Calculated properties

With SCAN+rVV10, we obtain for CoAgS2 (space group C2/m, no. 12) a formation energy per atom of -0.50 eV per atom. With MS2, we obtain for ordered ReSe1.5Te0.5 (space group P-6m2, no. 187) (remark: doubtful: it includes the strain energy of another functional's geometry) a formation energy per atom of 0.01 eV per atom. Calculations on SOI2 (space group P21/m, no. 11) with SevenNet-l3i5+D3(BJ) (machine-learned potential) yield a formation energy per atom of -0.51 eV per atom. Calculations on GaTa2C (space group R-3m, no. 166) with PBEsol yield a formation energy per atom of -0.49 eV per atom.